Calculated properties

Within CCSD(T)//ωB97X-D3(BJ), the vapor-phase conversion of WH(O)Cl₃ and AlH₃ into WH₂(O)Cl₂ and AlH₂Cl by exchange of ligands (remark: not checked against measurements) is found to have a ΔH of reaction at 298 K of -97.1 kJ mol⁻¹.
Within DD-PBE0 on r²SCAN geometries, an additional Sn atom in porous low-k organosilicate (SiCOH) containing two CH3 groups for every three Si (charge state q = +2, electron chemical potential at midgap, average over the cells' most stable sites) (remark: not checked against measurements; the glass is a bond-switching model) is found to have a solution energy relative to an isolated Sn atom of -0.37 eV.
Within r²SCAN ΔSCF on HSE06 geometries, a Si atom (bonded to 3 O at 1.62 to 1.63 Å and 1 Si at 2.60 Å; 1.3 Å from the defect's centre; 3.5 Å into the amorphous SiO2 from the interface) at an O vacancy (charge 0; 3.4 Å into the amorphous SiO2 from the interface) in a stack of m-phase HfO₂(001) on an amorphous SiO₂ layer (remark: atoms' shifts narrowly missed their lab check; one small model of the interface; the frozen core made Si's shifts 12% too large in test molecules) is found to have a Si 2p binding energy shift with respect to the same atom without the defect of -0.67 eV.
The band of the bend of OH bonded to Si (the higher in wavenumber of 2 such; one mode per cell) at the reacting site after the step O-H* + SiMe3Cl → O-SiMe3* + HCl on amorphous SiO2 with 4.1 OH per nm² (1.5 nm² cell) was studied in PBEsol (remark: not checked against measurements; one small patch, and a learned potential made the glass; the product may have lower forms; rough, from few k-points), where its IIR per cell (in-plane, x + y) equals 46 km/mol.
Within PBEsol, an individual Pt adatom at the Al(111) B-step with triangular microfacets (remark: the same calculation in r2SCAN+rVV10 missed its lab check on metal adatoms; the adatom is metastable, as it's lower once it enters or rearranges the surface) is found to have an E_ads(step foot) relative to the gas-phase atom (negative = exothermic) of -7.925 eV.
Within optB88-vdW//rev-vdW-DF2, Rh(CH₂CHCH₂)₂* → Rh(CH₂CHCH₂)(CH₂CHCH)* + H* on Rh(100) (remark: the same calculation in rev-vdW-DF2 missed its lab check) is found to have an Ea from the adsorbed reactant of 0.43 eV.
A periodically ordered alloy containing 1 Au_W per 16 W lattice sites in W [No. 229] (W₁₅Au cell in Pm-3m, no net charge, uniaxial-stress tension in [100], other stress components zero) was studied in RPBE, where its true stress at 1% tensile strain equals 3.00 GPa, its true stress at 2.5% tensile strain equals 6.99 GPa, its true stress at 5% tensile strain equals 12.5 GPa, its true stress at 7.5% tensile strain equals 16.4 GPa, its true stress at 10% tensile strain equals 18.2 GPa and its true stress at 12.5% tensile strain equals 18.5 GPa.
Within LAK on r²SCAN geometries, a Zn atom (bonded to 4 O at 1.93 to 2.05 Å) in amorphous Ga-Zn oxide (Ga:Zn = 2:1) (defect-free, quenched sample 6) (remark: such values missed their lab check; a learned potential made the glass) is found to have a ⁶⁷Zn quadrupolar coupling constant C_Q of 32.5 MHz.
the reaction (CH3)3CNH2* → (CH3)3CNH* + H* on Mo(110) precovered with 2.7 CH2CHCH2 per nm² (1.12 nm² cell) was studied in harmonic transition-state theory on RPBE//rev-vdW-DF2 (remark: the barrier may be too high, as the path starts above the reactants' lowest state; any barrier to entering the layer is left out; may be too fast, as any rise to the separated fragments isn't counted), where its log10 of the probability of reaction per impinging gas molecule at 300 °C, provided the layer does not block it equals -14.9.
the reaction IrCp(CO)2* → Ir(CO)2* + (Cp)* on Ir(211) precovered with 7.7 O per nm² (A = 1.82 nm²) was studied in harmonic transition-state theory on r²SCAN+rVV10//rev-vdW-DF2 (remark: the same calculation in rev-vdW-DF2 missed its lab check on clean surfaces' barriers; the barrier may be too high, as the path starts above the reactants' lowest state; no saddle was found on the path; may be too fast, as any rise to the separated fragments isn't counted), where its log10 of the probability of reaction per impinging gas molecule at 300 °C, provided the layer does not block it equals 0.0.
Within r²SCAN with a full core hole, the O atom (of those within 4 Å) whose 1s level changes most at an O vacancy (charge 0) in a-InGaZnO₄ (low density, 5.53 g/cc) (remark: such values missed their lab check; a learned potential made the glass; some sites may ionize in a larger cell; some sites include a lasting rearrangement of the glass) is found to have an average shift in the center of gravity of the O K-edge absorption spectrum relative to the same atom without the defect (32 sites) of 0.02 eV, an O K-edge XAS center-of-mass shift relative to the same atom with no defect (bottom of the range over 32 sites) of -0.26 eV, a maximum signed shift among 32 sites of the O K-edge NEXAFS centroid from that of the same atom in the defect-free cell of 0.39 eV, an O K-edge NEXAFS centroid shift scatter (1σ, N = 32 sites) of 0.18 eV, an O K-edge absorption centroid shift relative to the same atom without the defect, averaged over the 5 sites coordinated by 2 Ga and 1 Zn of 0.09 eV and an O K-edge absorption centroid shift relative to the same atom without the defect, averaged over the 5 sites coordinated by 2 In and 1 Ga of 0.02 eV.
Within harmonic transition-state theory on RPBE//rev-vdW-DF2, the reaction Cu(Me-amd)* → Cu(CH3NC(CH2)NCH3)* + H* on Al/Cu-terminated θ-CuAl2(101) (Me-amd: N,N'-dimethylacetamidinate) is found to have a log10 of the forward rate constant in s⁻¹ at 200 °C of -5.5, a log10 of the forward rate constant in s⁻¹ at 300 °C of -2.5, a log10 of the forward rate constant in s⁻¹ at 400 °C of -0.4, a log10(k_rev/s⁻¹) at 300 °C, per site at unit coverages of 6.0 and a log10 of the probability of reaction per surface impingement from the gas at 300 °C of 0.0.